Simulation summary

Na(110) [Im3̄m]/CoPt(101) [P4/mmm] stack, coincidence cell 3 by r2SCAN+rVV10 → work of separation 1.64 J/m², shortest distance across 2.75 Å, contact potential -2.22 eV
Ho₂O₃(110) [Ia3̄]/ZnS(110) [F4̄3m] heterojunction by r2SCAN+rVV10 with HSE06 band edges (remark: 4f levels left out) → valence offset (film less substrate) -1.66 eV, conduction offset (film less substrate) 0.476 eV
Ru2Si on GaSb(001) by r²SCAN → interface energy 1.20 J/m²
CaB₂O₄(001) [Pbcn]/Al₂O₃(0001) [R3̄c] heterojunction by r2SCAN+rVV10 with HSE06 band edges → valence offset (film less substrate) -0.181 eV, conduction offset (film less substrate) -1.16 eV
Pb(111)/LaScO₃(001) interface by r2SCAN+rVV10 with HSE06 band edges → electron barrier 2.41 eV
ThN(100) [Fm3̄m]/ScS(100) [Fm3̄m] stack by r2SCAN+rVV10 → work of separation 2.36 J/m², shortest distance across 2.23 Å, contact potential -0.383 eV
Bi₂Al₄O₉(010) [Pbam] contacted by ZrC(100) [Fm3̄m] by r2SCAN+rVV10 with HSE06 band edges (remark: this method failed a lab check: a barrier's change between two metals on one substrate) → electron barrier 1.15 eV, hole barrier 2.71 eV
Sb(0001) [R3̄m]/BN(110) [F4̄3m] stack by r2SCAN+rVV10 → shortest distance across 3.40 Å, interface dipole 0.0759 eV
AgAlSe₂(101) [I4̄2d]/Nb₂Se₉(001) [P1̄] stack by r2SCAN+rVV10 → work of separation 0.193 J/m², shortest distance across 2.64 Å, interface dipole 0.0942 eV
R-3m B6P(10-11) on P21/m ZrS3(001) by r2SCAN+rVV10 → work of separation 1.83 J/m², shortest distance across 1.86 Å, interface dipole 0.166 eV
Ba on AlGaSb2(110) by r²SCAN → interface energy -1.98 J/m²
FePt(101) [P4/mmm]/Nb₂O₅(100) [C2/c] stack by r2SCAN+rVV10 (remark: this method failed a lab check: work of separation) → work of separation 1.51 J/m²
AlₓGa₁₋ₓSb (x = 0.5625)/GaSb heterostructure, (001) orientation, at the in-plane lattice constant of GaSb by HSE06 + SOC → electron barrier from the first layer into the second -0.396 eV, hole barrier from the first layer into the second -0.247 eV, calculated first layer's gap 1.23 eV, calculated second layer's gap 0.589 eV
BaTiO₃(110) [P4mm]/InN(112̄0) [P6₃mc] stack by r2SCAN+rVV10 → work of separation 1.33 J/m², shortest distance across 2.10 Å, interface dipole -0.555 eV
Sr₃P₄(100) [Fdd2] contacted by AlB₂(101̄2) [P6/mmm], coincidence cell 3 by r2SCAN+rVV10 with HSE06 band edges (remark: this method failed a lab check: a barrier's change between two metals on one substrate) → electron barrier 0.798 eV, hole barrier 0.703 eV
β-Ga2O3/β-In0.5Ga1.5O3 on β-In0.25Ga1.75O3(001) by a dielectric-dependent hybrid + SOC (remark: this method failed a lab check: barrier for holes) → hole barrier from the first layer into the second -0.00428 eV